Formula, Space group, System, Functional, Result
InScN2, No. 164, under uniaxial strain of -2.4% in the [0001] direction, PET-MAD-S 1.6 (machine-learned potential), "energy relative to the unstrained cell 7.470 meV/atom; uniaxial stress, positive in tension -8.428 GPa"
Ti2ZrPb3O9, No. 6, under uniaxial strain of -0.5% in the [010] direction, PBEsol, "energy relative to the unstrained cell 0.160 meV/atom; uniaxial stress, positive in tension -0.709 GPa"
Ga2In3P3As2, No. 44, under biaxial strain of +1.5% in the (010) plane, LDA, "energy relative to the unstrained cell 4.730 meV/atom; mean in-plane stress, positive in tension 2.115 GPa"
NiFe, R-3m, "+2% uniaxial strain along [11-20], other dimensions held", MEAM (force field), "energy relative to the unstrained cell 4.041 meV/atom; uniaxial stress, positive in tension 5.417 GPa"
HgCd3S3Se, No. 156, strained +3.6% in shear between [1-100] and [11-20], PBE, energy relative to the unstrained cell 1.692 meV/atom; shear stress 0.554 GPa
InSc5Y2N8, No. 65, strained +0.75% in shear between [010] and [001], PBEsol, energy relative to the unstrained cell 0.298 meV/atom; shear stress 1.042 GPa
tungsten disulphide (WS2), No. 194, "[11-20] axis strained by +3%, remaining dimensions unchanged", PET-MAD-S 1.6+D3(BJ) (machine-learned potential), "energy relative to the unstrained cell 12.76 meV/atom; uniaxial stress, positive in tension 7.344 GPa"
Sn2ZnCdO6, No. 146, under biaxial strain of +2% in the (10-10) plane, PBEsol, "energy relative to the unstrained cell 5.612 meV/atom; mean in-plane stress, positive in tension 3.715 GPa"